Al4Au4La in P4_2/nmc by r2SCAN meta-GGA → average volume of lanthanum atoms by Bader partitioning 23.2 Å3, average volume of gold atoms by Bader partitioning 29.3 Å3, average volume of aluminum atoms by Bader partitioning 8.4 Å3